First-principles data

A surface N atom (bonded to 2 Si, and to C of the adsorbate; 0.3 Å below the adsorbate-free surface's top heavy atom; one of 2 alike) beside intact adsorbed CoCp(CO)2 on bare β-Si3N4(0001) (coverage 0.67 per nm²) was studied in r²SCAN ΔSCF on r²SCAN+rVV10 geometries (remark: its lab check passed, but had no case like this; the surface is metastable, as it has a lower form), where its BE(N 1s) relative to E_vac of the surface prior to adsorption (single-line experimental calibration) equals 403.93 eV, its ΔEB(N 1s) relative to the substrate line equals 1.30 eV, its N 1s BE shift from the substrate line (initial-state part only) equals 1.23 eV and its core-hole screening contribution to the N 1s BE shift relative to the substrate signal equals 0.07 eV.